Computed values

## a-InGaZnO$_{4}$ (cooling rate 3 K/ps), Ga atom (neighbours O at 1.89, 1.90, 1.96 and 2.30 Å; nearest metal Zn at 2.78 Å; 1.51 Å from the defect) with the most spin in its sphere at an O vacancy (charge +1; the missing O was bonded to 1 Ga and 2 Zn; nearest metals Ga at 1.5 Å, Zn at 2.0 Å, Zn at 2.0 Å, Ga at 2.9 Å and Ga at 3.0 Å)
HSE06 on r2SCAN geometries results
remark: not checked against measurements; a learned potential made the glass; this method's Ga and In couplings were 30 to 70% too small in two measured radicals; the isotropic part lacks core polarization; this form is never the stable one in HSE06
isotropic ⁶⁹Ga hyperfine coupling: 2028 MHz
principal ⁶⁹Ga hyperfine value (smallest in size): 1960 MHz
principal ⁶⁹Ga hyperfine value (middle in size): 1964 MHz
principal ⁶⁹Ga hyperfine value (largest in size): 2159 MHz

## Ga$_{2}$O$_{3}$ in the amorphous phase, Ga atom (neighbours O at 1.84, 1.85 and 1.89 Å; nearest metal Ga at 3.17 Å; 3.75 Å from the defect) with the most spin in its sphere at an O vacancy holding two H (charge +1; as one H on metal and a hydroxyl; the missing O was bonded to 3 Ga; nearest metals Ga at 2.0 Å, Ga at 2.2 Å, Ga at 2.6 Å, Ga at 2.7 Å and Ga at 2.9 Å)
HSE06 on r2SCAN geometries results
remark: not checked against measurements; a learned potential made the glass; this method's Ga and In couplings were 30 to 70% too small in two measured radicals; the isotropic part lacks core polarization; this form is never the stable one in HSE06
isotropic ⁶⁹Ga hyperfine coupling: 2897 MHz
principal ⁶⁹Ga hyperfine value (smallest in size): 2812 MHz
principal ⁶⁹Ga hyperfine value (middle in size): 2813 MHz
principal ⁶⁹Ga hyperfine value (largest in size): 3064 MHz